| Formula | Symmetry | System | Functional | Calculated electronic band gap [eV] |
|---|---|---|---|---|
| C$_{4}$Br$_{4}$S$_{3}$ | P$\bar{1}$, No. 2 | lattice parameters set to C$_{4}$Cl$_{4}$S$_{3}$ values | HISS+SOC | 2.7 |